Simulation summary

* the aqueous cleavage of the Si-O bond of Si(OSiH3)(CH3)2-OSiH3 (a cluster model of a low-k organosilicate) by F⁻, 3 further explicit waters, etchant at 1 mol/L, associative path: PBE0-D3(BJ)/SMD//B3LYP-D4 (remark: this method missed its lab check) Gibbs energy of activation at 25 °C taken as the largest increase from the reactants or any preceding minimum 88.5 kJ/mol, log10 of the per-bond transition state theory rate in s⁻¹ at 25 °C in 1 M etchant -2.7
* the aqueous oxidation of the Zn-Te bond of Zn(OH)(H2O)2-TeH (a cluster model of ZnTe) by H2O2, 3 further explicit waters, etchant at 1 mol/L, an alternative to the lowest path found, one-step oxidation: ωB97M-V/C-PCM//B3LYP-D4 (remark: this method missed its lab check; probably too high, as this functional overestimates saddles with a long O-O bond; the metal has fewer neighbors than in many solids, so may react far more easily than its film; the metal may hold too few waters; ωB97M-V's barriers on metals are below measured ones) Gibbs energy of activation at 25 °C taken as the largest increase from the reactants or any preceding minimum 108.2 kJ/mol